harmonic transition-state theory on r2SCAN+rVV10//rev-vdW-DF2 gives the reaction Rh(cyclo[CCH2CH2CHCHCH2CH2CH])* → Rh* + cyclo[CCH2CH2CHCHCH2CH2CH]* on Rh(211) precovered with 15.0 O per nm² (1.07 nm² cell) (remark: the same calculation in rev-vdW-DF2 missed its lab check on clean surfaces' barriers; the surface itself rearranges; the layer rearranges into a higher form than its reference, and a lower one may exist; the search may have missed a lower arrangement of the layer; a lower path may have been missed; only an estimate, as no saddle converged; the slab's lower magnetic state isn't used) a log10 of the reverse rate constant in s⁻¹ at 300 °C, per site at unit coverages of 3.4.
harmonic transition-state theory on rev-vdW-DF2 predicts that the reaction Ru(cymene)(chd)* → Ru(cyclo[C(CH(CH3)2)CHCHC(CH2)CHCH])(chd)* + H* on Ru(0001) (chd: 1,3-cyclohexadiene, cymene: p-cymene) (remark: this method missed its lab check on barriers; an adsorbate's ring lies on the surface, and has nearly left its metal) has a log10 of the reverse rate constant in s⁻¹ at 300 °C, per site at unit coverages of -14.5.
harmonic transition-state theory on r2SCAN+rVV10//rev-vdW-DF2 predicts that the elementary step H2* → 2H* on Ir(211) with an O precoverage of 9.1 × 10¹⁴ atoms/cm² (in-plane cell area 1.09 nm²) (remark: the same calculation in rev-vdW-DF2 missed its lab check on clean surfaces' barriers; the layer rearranges into a lower form than its reference; the layer has a lower arrangement that the search missed; the search may have missed a lower arrangement of the layer; the saddle is mainly another motion than the bond's breaking) has a log10 of the reverse rate constant in s⁻¹ at 300 °C, per site at unit coverages of 5.8.
harmonic transition-state theory on r2SCAN+rVV10//rev-vdW-DF2 predicts that H2O2* → 2 OH* on Cl-precovered Mo(110) (8.9 Cl/nm²) (in-plane cell area 1.12 nm²) (remark: the same calculation in rev-vdW-DF2 missed its lab check on clean surfaces' barriers; the layer rearranges into a higher form than its reference, and a lower one may exist; the barrier may be too high, as the path starts above the reactants' lowest state; the saddle is mainly another motion than the bond's breaking) has a log10 of the reverse rate constant in s⁻¹ at 300 °C, per site at unit coverages of -37.5.